DFT results

Pt6Sc5Zr (space group Immm)
functional: r2SCAN
resistivity times mean free path along worst axis: 10.6 ×10⁻¹⁶ Ω m²

GaGe5MgMn6 (space group Cm)
functional: r2SCAN
resistivity times mean free path along worst axis: 50.2 ×10⁻¹⁶ Ω m²

ordered Ta0.5Nb0.5SiAs (space group P4mm)
functional: r2SCAN
resistivity times mean free path along worst axis: 38.5 ×10⁻¹⁶ Ω m²

PScSeZr (space group R3m)
functional: r2SCAN
resistivity times mean free path along worst axis: 85.8 ×10⁻¹⁶ Ω m²

Pd6TaW (space group Pmm2)
functional: r2SCAN
resistivity times mean free path along worst axis: 31.9 ×10⁻¹⁶ Ω m²

In2Sn3Sr (space group C2/c)
functional: r2SCAN
resistivity times mean free path along worst axis: 23.5 ×10⁻¹⁶ Ω m²

Ba5InSi2 (space group I4/mcm)
functional: r2SCAN
resistivity times mean free path along worst axis: 122 ×10⁻¹⁶ Ω m²
spin polarisation of current: 0.0 %

Dy-124 (Ba2Cu4DyO8)
functional: r2SCAN
resistivity times mean free path along worst axis: 708 ×10⁻¹⁶ Ω m²

AuCa4Ge3 (space group Pmm2)
functional: r2SCAN
resistivity times mean free path along worst axis: 71.5 ×10⁻¹⁶ Ω m²

MoRhV2 (space group P4/mmm)
functional: r2SCAN
resistivity times mean free path along worst axis: 9.34 ×10⁻¹⁶ Ω m²
spin polarisation of current: 14 %

Y8PtTe4Se3 (space group R-3m)
functional: r2SCAN+rVV10
resistivity times mean free path along worst axis: 42.0 ×10⁻¹⁶ Ω m²

InPtYb (space group P-62m)
functional: r2SCAN
resistivity times mean free path along worst axis: 21.9 ×10⁻¹⁶ Ω m²

EuP2Zn2 (space group P-3m1)
functional: r2SCAN
resistivity times mean free path along worst axis: 338 ×10⁻¹⁶ Ω m²
spin polarisation of current: 100 %

CoFe5Pt4 (space group Pmmm)
functional: r2SCAN
resistivity times mean free path along worst axis: 15.1 ×10⁻¹⁶ Ω m²
spin polarisation of current: 57 %

Au2La4N (space group I4/mmm)
functional: r2SCAN
resistivity times mean free path along worst axis: 77.9 ×10⁻¹⁶ Ω m²

TaW3 (space group P4/mmm)
functional: r2SCAN
resistivity times mean free path along worst axis: 11.4 ×10⁻¹⁶ Ω m²